Simulation summary

## SnTe2 (I41/amd)
PBEsol results
lattice parameter along the a axis: 8.019 angstrom
cell parameter along the c axis: 11.34 angstrom

## Pt2GeSi (Pmn21), (100) surface, 5.5 Å film
PBE results
specific surface energy: 1.21 J m-2

## alpha-quartz GeO2 (P3121)
PBEsol results
E$_f$: -1.68 eV atom⁻¹
expt.: formation enthalpy = -132.2 kcal/mol (hexagonal, 298 K)

## W$_3$MoO$_{12}$ (P4), vanadium substitutional on tungsten (site 1 of 3), 1 out of 6
r2SCAN results
maximum local spin moment: 0.179 Bohr magnetons